vacancy-ordered double perovskite K2TiCl6 (Fm-3m), (111) surface, 11.2 Å film; HISS (remark: doubtful: it includes the strain energy of another functional's geometry); surface energy 0.05 J/m2